## disilicon dinitride oxide (Cmc21, orthorhombic), N_O-N_O complex, spin-1/2 center with charge +1, near-Cs symmetry
DD-PBE0 on HSE06 geometries results
total net spin on nitrogen atoms: 0.97 electrons
total net spin on oxygen atoms: 0.01 electrons
total net spin on silicon atoms: 0.03 electrons